compound & space group & system & theory & remark & work function [eV] \\
\hline
NiCuAl₃ & - & slab cut parallel to the (112̄0) plane, ~8 Å thick, outermost Al replaced by Mg & HSE06 & - & 3.39 \\
trigonal W₂Al(112̄0) slab & No. 164 & 6.6 Å thick film & PBEsol & - & 4.89 \\
orthorhombic TiTaMo₄(010) slab & No. 65 & 9.5 Å thick film & EV93 & - & 3.37 \\
tetragonal TaRhNiZn(100) slab & No. 119 & 7.7 Å thick film & r2SCAN & - & 4.64 \\
NbW4 & C2/m & (110) surface, 4.2 Å film & SCAN+rVV10 & - & 4.57 \\
MoRu3Al2 & P4/mmm & (110) surface, 8.4 Å film & HSEsol & - & 4.88 \\
monoclinic Hf₂V₂C₃(001) slab & No. 12 & 14.9 Å thick film & r2SCAN & doubtful & 3.95 \\
orthorhombic Sc₆ZnAl₅(010) slab & No. 65 & 21.2 Å thick film & HSE06 & - & 3.84 \\
Ti4AuC2Sb & P-6m2 & (11-20) surface, 7.8 Å film & MVS & - & 3.89 \\
PtIn5 & I4/mcm & (100) surface, 7.0 Å film & HISS & - & 4.14 \\
tetragonal Mg₂Y(001) slab & No. 141 & 6.9 Å thick film & LDA & - & 3.06 \\
tetragonal MoCoNi₂(100) slab & No. 139 & 5.2 Å thick film & r2SCAN & - & 4.64 \\
monoclinic SrAgCrTe₃(010) slab & No. 11 & 6.3 Å thick film & LDA & - & 4.15 \\
trigonal LaScPt₂Ge₂(112̄0) slab & No. 164 & 8.7 Å thick film & WC & - & 3.86 \\
Ru₂CuAl₃ & - & slab cut parallel to the (010) plane, ~12 Å slab cut parallel to {110} of the cubic parent structure, with W occupying the outermost Ru sites & PBEsol & - & 4.67 \\
trigonal GdAl₂Si₂(112̄0) slab & No. 164 & 8.3 Å thick film & EV93 & - & 3.62 \\